Computed values

compound; space group; system; theory; remark; surface formation energy [J/m2]
Cs₃OSb; P4̄m2, No. 115; (201) facet; r2SCAN+rVV10; perhaps lowered by a distortion; 0.31
Ni3IrN; Pm-3m; (310) surface; DFT-r2SCAN; -; 2.03
AlF₄In; Pnma, No. 62; (010) facet; DFT-r2SCAN; -; 0.14
Ta2FeOsAl2; Cmcm; (111) surface; DFT-r2SCAN; -; 2.58
O₁₂Pb₂PdSn₃; Cmmm, No. 65; (021) facet; r2SCAN+rVV10; may be polar; 1.65
GeP₄Sr₄; P4̄3n, No. 218; (110) facet; DFT-r2SCAN; -; 0.96
Al₉Co₂Sr; P6/mmm, No. 191; (303̄1) facet, spin polarisation off; DFT-r2SCAN; -; 1.47
SrIBr; P-3m1; (0001) surface, another cut; r2SCAN+rVV10; -; 0.08